Simulation summary

Within DFT-HSE06, scandium(III) sulfide in R-3 is found to have a calculated electronic band gap of 2.44 eV. Experimentally, Sc2S3 (Fddd) has a band gap of 2.8 eV.